Crystal  Symmetry  Method  ΔHf [eV atom⁻¹]
Sc₂SnC MAX phase  -  DFT-r2SCAN  -0.79
BaPbF4  P4/nmm  rev-vdW-DF2  -3.19